Computed values

Formula; Space group; System; Method; Remark; Result
cubic V₃Si; -; neutral Si-on-vanadium antisite defect (Si_V), 32-atom host supercell; PBEsol; doubtful: the average over energy may be far from the value at the Fermi level itself, and can even change the other way; average DOS within approximately ±0.4 eV of the Fermi level 1.005 states/eV per atom
BaSrRh4Ge4; C2/m; -; WC; -; average DOS within approximately ±0.4 eV of the Fermi level 0.353 states/eV per atom
Mo1 Ta1 Te4; -; two-dimensional (2D) nanosheet; PBEsol+SOC; doubtful; average DOS within approximately ±0.4 eV of the Fermi level 0.585 states/eV per atom
C6 Ta5 Zr1; P-3m1, no. 164; neutral missing C atom (v_C) (site 2 of 3), 36-atom host supercell; PBE; -; average DOS within approximately ±0.4 eV of the Fermi level 0.295 states/eV per atom
Pt1 Ru2; Immm, no. 71; -; PBE; -; average DOS within approximately ±0.4 eV of the Fermi level 0.946 states/eV per atom
C5 Hf4 Ti1; C2/m, no. 12; Hf-site Sc (Sc_Hf) (site 2 of 2), substituted fraction x = 1/12; vdW-DF2; -; average DOS within approximately ±0.4 eV of the Fermi level 0.172 states/eV per atom
O1 Zr3; P6₃22, no. 182; -; r2SCAN; -; average DOS within approximately ±0.4 eV of the Fermi level 0.613 states/eV per atom
Cd1 Mg1 O4 Sn1 Zn1; Pmmm, no. 47; -; PBE+U; -; average DOS within approximately ±0.4 eV of the Fermi level 0.118 states/eV per atom
ZrSeTe; P3m1; neutral Se vacancy, 27-atom cell; LDA; -; average DOS within approximately ±0.4 eV of the Fermi level 0.379 states/eV per atom
Fe1 Mn1 Ni6; Fm-3m, no. 225; -; PBEsol; -; "average DOS within approximately ±0.4 eV of the Fermi level 0.859 states/eV per atom; spin polarization near E_F -21.97 %; maximum local spin moment 3.066 μB"
Hf4 N3; R3m, no. 160; -; r2SCAN; doubtful; average DOS within approximately ±0.4 eV of the Fermi level 0.399 states/eV per atom
orthorhombic PdSe₂; -; -; optB88-vdW; -; average DOS within approximately ±0.4 eV of the Fermi level 0.585 states/eV per atom
Ge4 Si2 Ta3; C2, no. 5; -; PBE; -; average DOS within approximately ±0.4 eV of the Fermi level 0.310 states/eV per atom
N2 Ti1 Zr1; R-3m, no. 166; -; LDA; -; average DOS within approximately ±0.4 eV of the Fermi level 0.372 states/eV per atom
Ba3 N1; P6₃/mcm, no. 193; Ba-site Y (Y_Ba), substituted fraction x = 1/18; AM05; -; average DOS within approximately ±0.4 eV of the Fermi level 0.929 states/eV per atom
Ag1 Mg1; R-3m, no. 166; -; revPBE+D3(BJ); -; average DOS within approximately ±0.4 eV of the Fermi level 0.309 states/eV per atom